First-principles data

IrFeCaP<sub>2</sub> (I-4m2)
functional: optPBE-vdW
density of states within about 0.4 eV of the Fermi level: 0.453 states/eV per atom

BaHfAs2 (P63/mmc), (11-20) surface, 6.0 Å film
functional: r2SCAN
work function: 3.31 eV

VInMgCl<sub>6</sub> (P312), (11-20) surface plane, 12.6 Å thin film
functional: r2SCAN
remark: doubtful: the reference from which the result counts may be unsound
surface energy: 0.15 J/m2

Zr<sub>4</sub>YN<sub>4</sub> (I4/m), (001) surface plane, 4.5 Å thin film
functional: r²SCAN+D3(BJ)-ATM
density of states within about 0.2 eV of the Fermi level: 0.407 states/eV per atom

iron(III) niobate (C2/m)
functional: HLE16
remark: not the ground state
largest spin moment on one atom: 4.025 μB

Ag3CuAl2 (P4mm)
functional: HSEsol
density of states within about 0.2 eV of the Fermi level: 0.195 states/eV per atom

Zn<sub>3</sub>Hg<sub>2</sub>MgCaS<sub>7</sub> (Cm)
functional: MACE-MPA-0 (machine-learned potential)
transverse speed of sound in a polycrystal: 1.948 km/s
elastic Debye temperature: 226.5 K

HfPbK<sub>2</sub>Se<sub>4</sub> (P2/m), Ta-for-Hf substitution (Ta<sub>Hf</sub>), 1 of 4 replaced
functional: HSE06
calculated widest gap near the Fermi level: 1.296 eV
calculated gap between filled and empty levels: 1.296 eV
net spin moment of the cell: 1 μB
largest spin moment on one atom: 0.638 μB

ordered GaTe<sub>0.375</sub>Se<sub>0.625</sub> (Cm), two-dimensional crystal, 2L
functional: HISS
calculated band gap: 2.27 eV

In2PAs (P3m1), neutral As vacancy (site 1 of 4), 48-atom cell
functional: DSH
calculated gap between filled and empty levels: 0.000 eV
largest spin moment on one atom: 0.072 μB

La6RhCo2 (P-31m), (11-20) surface, 7.0 Å film
functional: r²SCAN+rVV10
density of states within about 0.2 eV of the Fermi level: 1.073 states/eV per atom

zinc-blende cadmium sulfide (F-43m), Cr-for-Cd substitution (Cr<sub>Cd</sub>), 1 of 16 replaced
functional: r²SCAN+rVV10
net spin moment of the cell: 4 μB
largest spin moment on one atom: 3.486 μB